Computed values

According to r²SCAN+rVV10, C11H16Cl3N5Pd (P-1) has a mean atoms-in-molecules (AIM) basin volume for Pd of 18.4 Å3, a mean atoms-in-molecules (AIM) basin volume for C of 8.8 Å3, a mean atoms-in-molecules (AIM) basin volume for N of 13.5 Å3, a mean atoms-in-molecules (AIM) basin volume for H of 5.3 Å3 and a mean atoms-in-molecules (AIM) basin volume for Cl of 29.3 Å3. According to r²SCAN, monoclinic Sn3Ga4In2 (C2/m) has a total DOS at the Fermi energy calculated with SOC of 0.43 per eV per atom. At the r²SCAN level, Ti3Cu4Si6 (I4/mmm) shows a stiffness coefficient c11 of 246 GPa, a stiffness coefficient c12 of 104 GPa, a stiffness coefficient c13 of 94.3 GPa, a stiffness coefficient c33 of 222 GPa, a stiffness coefficient c44 of 97.8 GPa and a stiffness coefficient c66 of 117 GPa. At the r²SCAN level, tetragonal Au2Mn (I4/mmm) shows a ρλ product along the least favorable axis of 11.7 ×10⁻¹⁶ Ω m² and a degree of transport spin polarisation of 47 %. According to r²SCAN, monoclinic Zn2BiLi3O6 (C2/m) has a mean atoms-in-molecules (AIM) basin volume for Li of 3.1 Å3, a mean atoms-in-molecules (AIM) basin volume for Bi of 11.9 Å3, a mean atoms-in-molecules (AIM) basin volume for Zn of 8.7 Å3 and a mean atoms-in-molecules (AIM) basin volume for O of 13.6 Å3. At the r²SCAN level, hexagonal ordered Ba0.5Sr0.5Pd2Si (P-6m2) shows an unscreened free-carrier plasma energy ħω_p of 5.92 eV, a smallest principal Drude plasma energy ħω_p of 0.91 eV, an energy of the lowest-lying plasmon of 11.24 eV, a localised surface plasmon Q factor (−ε1/ε2) for 633 nm light of 0.60, a fraction of incident sunlight absorbed by an opaque specimen of 37 % and a fraction of daylight transmitted by a 10-nm-thick film of 49 %. According to r²SCAN+rVV10, orthorhombic C7H8OS2 (Pca21) has a me* of 5.40 m0. According to r²SCAN+rVV10, AgAl5Te8 (P-42m) has a band center ε_5p − E_VBM of occupied Te states of -2.97 eV. According to r²SCAN, cubic MgSr4Sb3O12 (Im-3m) has a stiffness coefficient c11 of 273 GPa, a stiffness coefficient c12 of 78.8 GPa and a stiffness coefficient c44 of 85.5 GPa. According to r²SCAN, tetragonal PtNi2Mn (P4/mmm) has a Mn 3d orbital occupancy per atom of 5.6, an occupied Mn 3d band center relative to the Fermi level of -2.59 eV, a Ni 3d orbital occupancy per atom of 8.8, an occupied Ni 3d band center relative to the Fermi level of -1.92 eV, a Pt 5d orbital occupancy per atom of 9.1 and an occupied Pt 5d band center relative to the Fermi level of -3.74 eV. According to r²SCAN+rVV10, Rb2PbS2 (P21/c) has a mean atoms-in-molecules (AIM) basin volume for Rb of 29.6 Å3, a mean atoms-in-molecules (AIM) basin volume for Pb of 33.6 Å3 and a mean atoms-in-molecules (AIM) basin volume for S of 37.7 Å3. At the r²SCAN+U level, orthorhombic MnCu3O6 (Cmmm) shows a ρλ product along the least favorable axis of 226 ×10⁻¹⁶ Ω m² and a degree of transport spin polarisation of 69 %.